Calculated properties

LDA predicts that the (110) surface of Hf2RuRh (space group P4/mmm) (6.8 Å film) (remark: doubtful: it includes the strain energy of another functional's geometry) has a specific surface energy of 2.19 J m⁻².
TM gives a (010)-oriented surface of CaNi2In2 (space group C2/m, monoclinic) (11.9 Å thin film) (remark: doubtful: it includes the strain energy of another functional's geometry) a specific surface energy of 1.28 J m⁻².
r²SCAN gives a (11-20)-oriented surface of Sc3Zr (space group P-6m2, hexagonal) (6.5 Å thin film) a specific surface energy of 1.38 J m⁻².
LDA gives a (010)-oriented surface of Pt4Pd3 (space group Immm, orthorhombic) (7.8 Å thin film) (remark: doubtful: it includes the strain energy of another functional's geometry) a specific surface energy of 2.46 J m⁻².
PBEsol predicts that a (010)-oriented surface of MnFe7 (space group Cmmm, orthorhombic) (7.9 Å thin film) has a specific surface energy of 2.99 J m⁻².
non-SCC DFTB (tight binding) gives a (001)-oriented surface of pyrite-type SiN2 (4.4 Å thin film) a specific surface energy of -0.25 J m⁻².
MACE-MPA-0 (machine-learned potential) predicts that a (100)-oriented surface of LaCo2SiP (space group I4mm, tetragonal) (7.9 Å thin film) has a specific surface energy of 1.38 J m⁻².
r²SCAN predicts that a (100)-oriented surface of Ta3NbV (space group C2/m, monoclinic) (13.2 Å thin film) has a specific surface energy of 2.77 J m⁻².
PBEsol gives a (11-20)-oriented surface of BaPdZnAl (space group R3m, rhombohedral) (4.4 Å thin film) a specific surface energy of 0.93 J m⁻².
r²SCAN predicts that a (10-10)-oriented surface of Zn2Al7 (space group P-31m, trigonal) (4.2 Å thin film) has a specific surface energy of 1.02 J m⁻².
PBEsol predicts that a (001)-oriented surface of Ir2O2F3 (space group C2/c, monoclinic) (10.8 Å thin film) has a specific surface energy of 1.44 J m⁻².
r²SCAN gives a (10-10)-oriented surface of Fe2Mo (space group P6_3/mmc, hexagonal) (12.0 Å thin film) (remark: doubtful) a specific surface energy of 2.67 J m⁻².